HgZn2Se3 (space group Cc) by HSE06 -> hole Fermi surface complexity factor (HSE06) 1.3, smallest principal hole effective mass (HSE06) 0.52 m₀, largest eigenvalue of the HSE06 hole effective mass tensor 0.78 m₀, minimum same-k energy spacing between the topmost valence band and the next near the valence band maximum in HSE06 0.03 eV, assured N<sub>v</sub>*K* for holes (HSE06) 1.3, assured hole density-of-states effective mass (HSE06) 0.74 m₀